Al4 Ir2 Os1 Rh1 (P4/mmm, No. 123); GGA-PBEsol; electron-phonon resistivity at 300 K: 3 μΩ cm
B1 Be1 Ta1 (P-6m2, No. 187); r²SCAN; electron-phonon resistivity at 300 K: 15 μΩ cm